Calculated properties

According to PET-OMat-S (machine-learned potential), Fe3Co2Pt (P-3m1) has an energy of formation of -0.05 eV per atom.
At the LDA level, ordered HfS0.5Se1.5 (Cm, No. 8) (remark: doubtful: it includes the strain energy of another functional's geometry) shows an energy of formation of -1.41 eV per atom.
At the r²SCAN level, InGa3O6 (R3) (remark: doubtful: it includes the strain energy of another functional's geometry) shows an energy of formation of -1.97 eV per atom.
According to rev-vdW-DF2, ordered AgSn0.5Si0.5 (Pmn21, No. 31) has an energy of formation of 0.25 eV per atom.
According to PBE, Nb3Rh (Pm-3n, No. 223) (remark: doubtful: it includes the strain energy of another functional's geometry) has an energy of formation of -0.28 eV per atom.
According to PBE+D3(BJ), HfSSe (P2/m) has an energy of formation of -1.51 eV per atom.
According to PBEsol, InCuO (Aem2, No. 39) has an energy of formation of -0.44 eV per atom.
At the r²SCAN level, Sn3Ge4SeTe6 (Cm) shows an energy of formation of -0.14 eV per atom.
At the PBE level, c-ZrO2 (remark: doubtful: it includes the strain energy of another functional's geometry) shows an energy of formation of -3.34 eV per atom. In the lab, ZrO2 (baddeleyite, P21/c) shows a formation enthalpy of -1100.6 kJ/mol (298 K).
According to MACE-MPA-0 (machine-learned potential), BaSrZr2O6 (Amm2, No. 38) (started as Amm2) has an energy of formation of -3.37 eV per atom.
According to PBEsol, VWO5 (Pmn21, No. 31) (spins ferromagnetic) has an energy of formation of -2.31 eV per atom.
At the PBEsol level, CsTiBr3 (P63/mmc, No. 194) shows an energy of formation of -1.57 eV per atom.
According to PBEsol, PtCo3GeSi3 (Pm) has an energy of formation of -0.58 eV per atom.
According to PBE, ScTaC2 (R-3m, No. 166) has an energy of formation of -0.76 eV per atom.
At the PBEsol level, SrZrO3 (P4/mbm, No. 127) shows an energy of formation of -3.40 eV per atom. Experiment gives SrZrO3 (Pnma) a formation enthalpy of -422.6 kcal/mol (298 K).
At the PBE level, Ge2Sb2Te5 (Cm, No. 8) shows an energy of formation of -0.09 eV per atom. Measurements on Ge2Sb2Te5 (layered tetradymite-like, P-3m1) find a formation enthalpy of -96.16 kJ/mol (298 K, silver-saturated, extrapolated from 455-505 K, EMF of galvanic cells).
According to PBE, NbAg7 (Im-3m, No. 229) has an energy of formation of 0.36 eV per atom.
At the r²SCAN level, ZrNbSi4 (C2/m) shows an energy of formation of -0.51 eV per atom.
According to PBEsol, FeZnO2 (P-6m2, No. 187) (remark: not the ground state) has an energy of formation of -1.08 eV per atom.
According to PET-OMat-S (machine-learned potential), an atomically thin sheet of NiZnPCl has an energy of formation of -0.14 eV per atom.
At the PBEsol level, rutile HfO2 shows an energy of formation of -3.51 eV per atom. When HfO2 (monoclinic, P21/c) is measured, the formation enthalpy is -1113 kJ/mol (298 K).
At the rev-vdW-DF2 level, NbWS2Se2 (P3m1) shows an energy of formation of -0.88 eV per atom.
According to PBE, Li2MgPb (P63/mmc, No. 194) has an energy of formation of -0.24 eV per atom.
At the r2SCAN+D3(BJ) level, K2Hg3Ge2Se8 (C2, No. 5) (remark: doubtful: it includes the strain energy of another functional's geometry) shows an energy of formation of -0.58 eV per atom.
According to SCAN, TiTaN2 (P-6m2, No. 187) (remark: doubtful: it includes the strain energy of another functional's geometry) has an energy of formation of -1.56 eV per atom.
At the r²SCAN level, ordered In0.5Al0.5N (Pna21, No. 33) shows an energy of formation of -0.90 eV per atom.
At the PBE+D3 level, 4H-ZnS (P63mc, No. 186) (started as P63mc (form 1)) shows an energy of formation of -0.88 eV per atom. In experiments on ZnS (cubic, F-43m), the formation enthalpy is -205.2 kJ/mol (298 K).
According to SevenNet-l3i5 (machine-learned potential), Si3ZrO8 (Cmmm) has an energy of formation of -2.06 eV per atom.
At the PBE level, TaOSe (Cmmm) shows an energy of formation of -1.46 eV per atom.
At the PBE level, Cs2VPbCl6 (Fm-3m, No. 225) (remark: doubtful: it includes the strain energy of another functional's geometry) shows an energy of formation of -1.54 eV per atom.
According to PBEsol+D3, Cs2CdPbCl6 (Fm-3m, No. 225) has an energy of formation of -1.67 eV per atom.
At the PET-OMat-S (machine-learned potential) level, Mo3WS8 (Pmm2) (remark: doubtful: it includes the strain energy of another functional's geometry) shows an energy of formation of -0.85 eV per atom.